PBE0-D3(BJ)//ωB97X-D3(BJ) predicts that gaseous MnCp(CO)(CNMe)⁺ (sextet, cation of: carbonyl(cyclopentadienyl)(methyl isocyanide)manganese) (remark: a ground state's spin is unsure) has an Eel(quartet) − Eel(sextet) of -0.07 eV.
r2SCAN on r2SCAN+rVV10 geometries predicts that a freestanding (001)-oriented film of SnO2 in the α-PbO2 structure (Pbcn, 6 cation layers thick) (2×1 slab with HF adsorbed on both sides, 3 per 54 Å² on each, indexed to a 4.7 × 5.7 × 5.2 Å cell) (remark: not checked against measurements; sensitive to the arrangement of H) has an absolute value of the vacuum-level discontinuity across the film of 0.00 eV.
transition-state theory on RPBE with r2SCAN+rVV10's prefactor predicts that an isolated Ni adatom on Al(110) (remark: the same calculation in r2SCAN+rVV10 missed its lab check on barriers; the adatom is metastable, as it's lower once it enters or rearranges the surface) has a per-path rate constant for hopping in the direction with the second-lowest barrier at 25 °C of 2.6e-09 s⁻¹, a per-path rate constant for hopping in the direction with the second-lowest barrier at 100 °C of 4.6e-05 s⁻¹, a per-path rate constant for hopping in the direction with the second-lowest barrier at 250 °C of 3.1 s⁻¹ and a per-path rate constant for hopping in the direction with the second-lowest barrier at 400 °C of 1500 s⁻¹.
HSE06-D3(BJ)//r2SCAN+rVV10 with a CCSD(T) cluster correction predicts that the etch step (*O)3SiF + HF(g) + HF(g) → (*O)2SiF2 + *OH + HF(g) (HF breaking the Si-O back bond, with a second HF as the proton's relay) on α-SiO2 (cristobalite) (101) functionalized with 4.9 NH2 groups per nm² (cell area 1.63 nm²) (remark: not checked against measurements; a better way to the gas may need less; the surface is metastable, as it has a lower form) has a desorption energy E_des of the volatile product of 0.53 eV.
HSE06 predicts that an osmium dopant on a titanium site (OsTi) in rutile TiO2 (space group P4_2/mnm) (charge +3, spin 1/2, about D2h symmetry, nucleus: Ti with 6 O at 1.85 to 2.07 Å, 3.07 Å from the atom with the most spin, mean of 2 alike) has an atomic spin population (Voronoi partitioning) of 0.010 electrons, a local s-channel spin population (PAW-sphere projection) of 0.003 electrons, a site-projected net spin of p character (PAW sphere) of 0.005 electrons and a d-orbital spin population in the atom's PAW sphere of 0.004 electrons.
HISS predicts that interstitial oxygen near the SiO2-on-Si0.5Ge0.5(001) interface, Si0.5Ge0.5 strained to Si (in Si0.5Ge0.5, 0.8 Å from interface 2, bonds to 2 Si in charge state 0, to 2 Si in charge state -2) (remark: one site in one model; its rebonding leaves an atom further out short of a bond; not converged with the cell's size; its depth differs with its charge; the same calculation in HSE06 missed its lab check) has an effective electron correlation energy, U_eff, of the defect in charge state -1 of -1.97 eV.
harmonic transition-state theory on r2SCAN+rVV10//rev-vdW-DF2 predicts that the reaction Ti(C6H6)2* → Ti(cyclo[CCHCHCHCHCH])(C6H6)* + H* on Si-terminated C54-TiSi2(111) precovered with 3.9 N(CH3)2 per nm² (supercell area of 1.82 nm²) (remark: the same calculation in rev-vdW-DF2 missed its lab check on clean surfaces' barriers; the surface itself rearranges; the layer rearranges into a higher form than its reference, and a lower one may exist; the search may have missed a lower arrangement of the layer; may be too fast, as any rise to the separated fragments isn't counted) has a decadic logarithm of the forward rate coefficient in s⁻¹ at 200 °C of -7.9, a decadic logarithm of the forward rate coefficient in s⁻¹ at 300 °C of -4.6, a decadic logarithm of the forward rate coefficient in s⁻¹ at 400 °C of -2.4 and a log10 of the reactive sticking probability at 300 °C, assuming no blocking by the layer of -16.5.
LAK on r2SCAN geometries predicts that GaN (P63mc) with Ti on 2.78% of the Ga sites (1.2×10²¹ cm⁻³) (periodic array of neutral dopants, at the undoped r2SCAN lattice, site symmetry m, no spin-orbit coupling) (remark: not checked against measurements; another form is close in energy, and other methods may prefer it; dopant states pin the Fermi level, so the carrier count is an estimate) has an EV(doped) − EV(undoped) with the host cores aligned of -0.060 eV, a fraction of spectral weight preserved at the valence band edge of 95 %, a VBM weight on Ti of 0.6 %, an energy of the minority-spin valence band edge relative to the majority-spin edge of 0.003 eV, a shift of the conduction band minimum on doping, referenced to the host atomic cores of 0.051 eV and an unfolded spectral weight of the conduction band minimum of 98 %.